Calculated properties

AuNiSn<sub>4</sub> (P4/mmm), (101)-oriented surface, 11.2 Å film; BEEF-vdW; work function: 4.32 eV